r²SCAN gives a Si dangling bond (backed by three Si, a centre of the Pb family) near the interface of SiO2 layer on Si(110) (0.7 Å into the Si from interface 2, total charge 0, reaction: Si• + HF → Si-F + H) (remark: one path at one site in one model; the released atom ends up bonded, not free; an end point may not be fully relaxed; more than one step, with one saddle converged; the path dips below its start; only H's modes are counted; not checked against measurements) a zero-point correction to the forward barrier (with hydrogen) of -0.210 eV, a zero-point correction to the forward barrier (with deuterium) of -0.149 eV, a zero-point correction to the reverse barrier (with hydrogen) of -0.107 eV, a zero-point correction to the reverse barrier (with deuterium) of -0.076 eV, a zero-point correction to the reaction energy (with hydrogen) of -0.103 eV and a zero-point correction to the reaction energy (with deuterium) of -0.073 eV.
r²SCAN predicts that an N dangling bond (backed by two Ga and one Al) near the interface of Si3N4 on the polar faces of Al0.25Ga0.75N (1.0 Å into the Al0.25Ga0.75N from interface 2, the N face, (000-1), of Al0.25Ga0.75N against Si3N4, total charge +1, reaction: N-H + H on an anion → bare N + H2) (remark: one path at one site in one model; the bonds that change differ from those named; the end was held apart, and is no minimum; a doubtful saddle; no saddle lies above both ends; more than one step, with one saddle converged; the path dips below its start; a lower spin state wasn't relaxed; only H's modes are counted; not checked against measurements) has a zero-point correction to the forward barrier (with hydrogen) of -0.233 eV, a zero-point correction to the forward barrier (with deuterium) of -0.165 eV, a zero-point correction to the reverse barrier (with hydrogen) of 0.000 eV, a zero-point correction to the reverse barrier (with deuterium) of 0.000 eV, a zero-point correction to the reaction energy (with hydrogen) of -0.233 eV and a zero-point correction to the reaction energy (with deuterium) of -0.165 eV.
r²SCAN gives an O vacancy near the interface of amorphous SiO2 on amorphous InGaZnO4 (0.3 Å into the amorphous SiO2 from interface 1, total charge +2, reaction: H in the O vacancy + H on a nearby anion → the vacancy + H2) (remark: one path at one site in one model; the H2 is bound to the site; a doubtful saddle; no saddle lies above both ends; only H's modes are counted; not checked against measurements) a zero-point correction to the forward barrier (with hydrogen) of -0.134 eV, a zero-point correction to the forward barrier (with deuterium) of -0.095 eV, a zero-point correction to the reverse barrier (with hydrogen) of 0.000 eV, a zero-point correction to the reverse barrier (with deuterium) of 0.000 eV, a zero-point correction to the reaction energy (with hydrogen) of -0.134 eV and a zero-point correction to the reaction energy (with deuterium) of -0.095 eV.
r²SCAN gives an unsaturated bond on a C atom bonded to three Si atoms, close to the interface of SiO2 on the polar faces of 4H-SiC, model 4 (0.8 Å into the 4H-SiC from interface 2, the C face, (000-1), of 4H-SiC against SiO2, total charge 0, reaction: C• + H2 → C-H + H) (remark: one path at one site in one model; only H's modes are counted; the same calculation in HSE06 missed its lab check) a zero-point correction to the forward barrier (with hydrogen) of -0.127 eV, a zero-point correction to the forward barrier (with deuterium) of -0.090 eV, a zero-point correction to the reverse barrier (with hydrogen) of -0.075 eV, a zero-point correction to the reverse barrier (with deuterium) of -0.053 eV, a zero-point correction to the reaction energy (with hydrogen) of -0.051 eV and a zero-point correction to the reaction energy (with deuterium) of -0.036 eV.
r²SCAN gives unsaturated Si bond on an Si atom bonded to one Ge, one O and one Si near the interface of HfO2/SiO2 on Si0.75Ge0.25(001) with the in-plane lattice constant of Si (0.6 Å into the Si0.75Ge0.25 from interface 1, the upper (001) face of Si0.75Ge0.25 against SiO2, total charge -1, reaction: Si-H → H in one of that atom's back bonds) (remark: one path at one site in one model; the end is hardly a minimum; a carrier stays in the bands, so the reacting atoms have another charge; only H's modes are counted, with one too many at the saddle; the same calculation in HSE06 missed its lab check) a zero-point correction to the forward barrier (with hydrogen) of -0.043 eV, a zero-point correction to the forward barrier (with deuterium) of -0.030 eV, a zero-point correction to the reverse barrier (with hydrogen) of -0.013 eV, a zero-point correction to the reverse barrier (with deuterium) of -0.009 eV, a zero-point correction to the reaction energy (with hydrogen) of -0.030 eV and a zero-point correction to the reaction energy (with deuterium) of -0.021 eV.
r²SCAN gives oxygen vacancy near the a-HfO2/a-SiO2 interface (2.7 Å into the amorphous HfO2 from interface 1, total charge +2, reaction: H in the O vacancy + H on a nearby anion → the vacancy + H2) (remark: one path at one site in one model; only H's modes are counted; not checked against measurements) a zero-point correction to the forward barrier (with hydrogen) of -0.142 eV, a zero-point correction to the forward barrier (with deuterium) of -0.100 eV, a zero-point correction to the reverse barrier (with hydrogen) of -0.086 eV, a zero-point correction to the reverse barrier (with deuterium) of -0.061 eV, a zero-point correction to the reaction energy (with hydrogen) of -0.056 eV and a zero-point correction to the reaction energy (with deuterium) of -0.039 eV.
r²SCAN predicts that a regular Al-O bond near the interface of Al2O3 on Al0.25Ga0.75N(0001) (1.6 Å into the amorphous Al2O3 from interface 1, the Ga face, (0001), of Al0.25Ga0.75N against Al2O3, total charge 0, reaction: among the atoms of Al-O + HF, a step that breaks O-Al, Al-F, O-H and Al-F and forms O-H, O-Al, Al-F and Al-F) (remark: one path at one site in one model; a more direct path may be much lower; only H's modes are counted, with one too many at the saddle; not checked against measurements) has a zero-point correction to the forward barrier (with hydrogen) of -0.051 eV, a zero-point correction to the forward barrier (with deuterium) of -0.036 eV, a zero-point correction to the reverse barrier (with hydrogen) of -0.049 eV, a zero-point correction to the reverse barrier (with deuterium) of -0.034 eV, a zero-point correction to the reaction energy (with hydrogen) of -0.002 eV and a zero-point correction to the reaction energy (with deuterium) of -0.002 eV.
r²SCAN predicts that oxygen vacancy near the a-HfO2/a-InGaZn4O7 interface (6.7 Å into the amorphous InGaZn4O7 from interface 1, total charge 0, reaction: the O vacancy + H2 → 2 H on its cations) (remark: one path at one site in one model; only H's modes are counted; not checked against measurements) has a zero-point correction to the forward barrier (with hydrogen) of -0.098 eV, a zero-point correction to the forward barrier (with deuterium) of -0.069 eV, a zero-point correction to the reverse barrier (with hydrogen) of -0.089 eV, a zero-point correction to the reverse barrier (with deuterium) of -0.063 eV, a zero-point correction to the reaction energy (with hydrogen) of -0.009 eV and a zero-point correction to the reaction energy (with deuterium) of -0.007 eV.
r²SCAN predicts that near-interface regular oxygen atom, a-Al2O3 on a-InGa3Zn2O8 (0.8 Å into the amorphous InGa3Zn2O8 from interface 2, total charge +1, reaction: O-H → H on another O, sought towards the channel's middle) (remark: one path at one site in one model; an end point may not be fully relaxed; a higher saddle may be missing; the path dips below its start; the reactants have a lower arrangement; only H's modes are counted; not checked against measurements) has a zero-point correction to the forward barrier (with hydrogen) of -0.001 eV, a zero-point correction to the forward barrier (with deuterium) of -0.001 eV, a zero-point correction to the reverse barrier (with hydrogen) of -0.036 eV, a zero-point correction to the reverse barrier (with deuterium) of -0.026 eV, a zero-point correction to the reaction energy (with hydrogen) of 0.035 eV and a zero-point correction to the reaction energy (with deuterium) of 0.025 eV.
r²SCAN gives a Si dangling bond (backed by three N) near the interface of Si3N4 on the polar faces of GaN (1.0 Å into the amorphous Si3N4 from interface 2, the N face, (000-1), of GaN against Si3N4, total charge 0, reaction: Si• + H2O → Si-OH + H) (remark: one path at one site in one model; the released atom ends up bonded, not free; only H's modes are counted, with one too many at the saddle; not checked against measurements) a zero-point correction to the forward barrier (with hydrogen) of -0.009 eV, a zero-point correction to the forward barrier (with deuterium) of -0.006 eV, a zero-point correction to the reverse barrier (with hydrogen) of -0.008 eV, a zero-point correction to the reverse barrier (with deuterium) of -0.006 eV, a zero-point correction to the reaction energy (with hydrogen) of 0.000 eV and a zero-point correction to the reaction energy (with deuterium) of 0.000 eV.
r²SCAN gives a regular Al-O bond near the interface of Al2O3 on As-terminated In0.5Ga0.5As(001) (1.0 Å into the amorphous Al2O3 from interface 1, the upper As-terminated (001) face of In0.5Ga0.5As against Al2O3, total charge 0, reaction: Al-O + HF → Al-F + H-O) (remark: one path at one site in one model; the bonds that change differ from those named; only H's modes are counted, with one too many at the saddle; not checked against measurements) a zero-point correction to the forward barrier (with hydrogen) of -0.068 eV, a zero-point correction to the forward barrier (with deuterium) of -0.048 eV, a zero-point correction to the reverse barrier (with hydrogen) of -0.109 eV, a zero-point correction to the reverse barrier (with deuterium) of -0.077 eV, a zero-point correction to the reaction energy (with hydrogen) of 0.041 eV and a zero-point correction to the reaction energy (with deuterium) of 0.029 eV.
r²SCAN gives host Ga-O bond close to the interface of an amorphous HfO2 film on amorphous InGaZnO4 (1.4 Å into the amorphous InGaZnO4 from interface 2, total charge 0, reaction: among the atoms of Ga-O + H2, a step that breaks Ga-O and H-H and forms Ga-O, In-H, Zn-O and O-H) (remark: one path at one site in one model; a more direct path may be much lower; only H's modes are counted; not checked against measurements) a zero-point correction to the forward barrier (with hydrogen) of -0.041 eV, a zero-point correction to the forward barrier (with deuterium) of -0.029 eV, a zero-point correction to the reverse barrier (with hydrogen) of -0.093 eV, a zero-point correction to the reverse barrier (with deuterium) of -0.066 eV, a zero-point correction to the reaction energy (with hydrogen) of 0.052 eV and a zero-point correction to the reaction energy (with deuterium) of 0.037 eV.
r²SCAN gives an O vacancy near the interface of Al2O3 on Si(001) (0.2 Å into the amorphous Al2O3 from interface 1, the upper (001) face of Si against Al2O3, total charge +2, reaction: H in the O vacancy + H on a nearby anion → the vacancy + H2) (remark: one path at one site in one model; may include a change elsewhere in the stack; only H's modes are counted; not checked against measurements) a zero-point correction to the forward barrier (with hydrogen) of -0.165 eV, a zero-point correction to the forward barrier (with deuterium) of -0.117 eV, a zero-point correction to the reverse barrier (with hydrogen) of -0.043 eV, a zero-point correction to the reverse barrier (with deuterium) of -0.030 eV, a zero-point correction to the reaction energy (with hydrogen) of -0.122 eV and a zero-point correction to the reaction energy (with deuterium) of -0.086 eV.
r²SCAN gives a missing O atom near the interface of noncrystalline Al2O3 with the β-Ga2O3(-201) surface (3.3 Å into the β-Ga2O3 from interface 1, total charge 0, reaction: the O vacancy + H2 → 2 H on its cations) (remark: one path at one site in one model; only H's modes are counted, with one too many at the saddle; not checked against measurements) a zero-point correction to the forward barrier (with hydrogen) of 0.009 eV, a zero-point correction to the forward barrier (with deuterium) of 0.006 eV, a zero-point correction to the reverse barrier (with hydrogen) of -0.042 eV, a zero-point correction to the reverse barrier (with deuterium) of -0.030 eV, a zero-point correction to the reaction energy (with hydrogen) of 0.051 eV and a zero-point correction to the reaction energy (with deuterium) of 0.036 eV.
r²SCAN predicts that Si dangling bond back-bonded to two Si and one O near the interface of the HfO2/SiO2/Si(001) stack (0.6 Å into the Si from interface 1, the upper (001) face of Si against SiO2, total charge 0, reaction: Si-H → H in one of that atom's back bonds) (remark: one path at one site in one model; the end is hardly a minimum; only H's modes are counted, with one too many at the saddle; the same calculation in HSE06 missed its lab check) has a zero-point correction to the forward barrier (with hydrogen) of -0.033 eV, a zero-point correction to the forward barrier (with deuterium) of -0.023 eV, a zero-point correction to the reverse barrier (with hydrogen) of -0.005 eV, a zero-point correction to the reverse barrier (with deuterium) of -0.003 eV, a zero-point correction to the reaction energy (with hydrogen) of -0.028 eV and a zero-point correction to the reaction energy (with deuterium) of -0.020 eV.
r²SCAN gives a regular Al-O bond near the interface of orthorhombic Hf0.5Zr0.5O2(100) on amorphous Al2O3 (1.1 Å into the amorphous Al2O3 from interface 1, total charge 0, reaction: Al-O + H2 → Al-H + H-O) (remark: one path at one site in one model; an end point may not be fully relaxed; only H's modes are counted; not checked against measurements) a zero-point correction to the forward barrier (with hydrogen) of 0.017 eV, a zero-point correction to the forward barrier (with deuterium) of 0.012 eV, a zero-point correction to the reverse barrier (with hydrogen) of -0.024 eV, a zero-point correction to the reverse barrier (with deuterium) of -0.017 eV, a zero-point correction to the reaction energy (with hydrogen) of 0.041 eV and a zero-point correction to the reaction energy (with deuterium) of 0.029 eV.
r²SCAN predicts that an O vacancy near the interface of Al2O3 on GaN(0001) (2.7 Å into the amorphous Al2O3 from interface 1, the Ga face, (0001), of GaN against Al2O3, total charge 0, reaction: the O vacancy + H2 → 2 H on its cations) (remark: one path at one site in one model; the reactants have a lower arrangement; only H's modes are counted, with one too many at the saddle; not checked against measurements) has a zero-point correction to the forward barrier (with hydrogen) of -0.048 eV, a zero-point correction to the forward barrier (with deuterium) of -0.034 eV, a zero-point correction to the reverse barrier (with hydrogen) of -0.081 eV, a zero-point correction to the reverse barrier (with deuterium) of -0.057 eV, a zero-point correction to the reaction energy (with hydrogen) of 0.033 eV and a zero-point correction to the reaction energy (with deuterium) of 0.023 eV.
r²SCAN gives oxygen vacancy near the a-HfO2/a-InGa3Zn2O8 interface (5.5 Å into the amorphous HfO2 from interface 2, total charge 0, reaction: the O vacancy + H2 → 2 H on its cations) (remark: one path at one site in one model; the start was held apart, and is no minimum; the H2 is bound to the site; may include a change elsewhere in the stack; more than one step, with one saddle converged; a lower spin state wasn't relaxed; only H's modes are counted; not checked against measurements) a zero-point correction to the forward barrier (with hydrogen) of -0.056 eV, a zero-point correction to the forward barrier (with deuterium) of -0.040 eV, a zero-point correction to the reverse barrier (with hydrogen) of -0.105 eV, a zero-point correction to the reverse barrier (with deuterium) of -0.074 eV, a zero-point correction to the reaction energy (with hydrogen) of 0.048 eV and a zero-point correction to the reaction energy (with deuterium) of 0.034 eV.
r²SCAN predicts that a Si₂O≡Si• centre near the interface of SiO2 on Si0.75Ge0.25(001) pseudomorphically strained to Si (0.7 Å into the Si0.75Ge0.25 from interface 2, total charge +1, reaction: Si-H → bare Si + H in a nearby bond) (remark: one path at one site in one model; only H's modes are counted; the same calculation in HSE06 missed its lab check) has a zero-point correction to the forward barrier (with hydrogen) of -0.075 eV, a zero-point correction to the forward barrier (with deuterium) of -0.053 eV, a zero-point correction to the reverse barrier (with hydrogen) of -0.046 eV, a zero-point correction to the reverse barrier (with deuterium) of -0.032 eV, a zero-point correction to the reaction energy (with hydrogen) of -0.029 eV and a zero-point correction to the reaction energy (with deuterium) of -0.021 eV.
r²SCAN gives an N dangling bond (backed by three Ga) near the interface of SiO2 on the polar faces of GaN (0.8 Å into the GaN from interface 2, the N face, (000-1), of GaN against SiO2, total charge +1, reaction: N-H + H on an anion → bare N + H2) (remark: one path at one site in one model; a higher saddle may be missing; only H's modes are counted; not checked against measurements) a zero-point correction to the forward barrier (with hydrogen) of -0.267 eV, a zero-point correction to the forward barrier (with deuterium) of -0.189 eV, a zero-point correction to the reverse barrier (with hydrogen) of 0.044 eV, a zero-point correction to the reverse barrier (with deuterium) of 0.031 eV, a zero-point correction to the reaction energy (with hydrogen) of -0.311 eV and a zero-point correction to the reaction energy (with deuterium) of -0.220 eV.